We ran DD-r2SCAN on Ru on Zr's site in monoclinic ZrO2 [P21/c] (in its lowest form at each charge) (remark: the supercell may bias an open shell's anisotropy; not checked against measurements) and found that its lowest principal value of the force dipole tensor at defect charge q = 0 (positive when it dilates the crystal) is -10.7 eV, its intermediate eigenvalue of the elastic dipole tensor in charge state 0 (positive for lattice expansion) is -2.3 eV and its largest eigenvalue of the defect force-dipole tensor at charge 0 (positive when the defect expands the lattice) is 1.5 eV.